Calculated properties

| compound | case | method | Wiberg bond order between nickel and the coordinated carboxyl oxygen | lowest Ni–H2O bond order (Wiberg) | maximum nickel–water bond order (Wiberg) |
|---|---|---|---|---|---|
| [Ni(CHO2)(H2O)5]+ (solvent: water) | octahedral, triplet, ligand bound by 1 carboxyl O; ligand, in any protonation state: formate | ωB97M-V/SMD//B3LYP-D4 with no outer waters | 0.21 | 0.15 | 0.18 |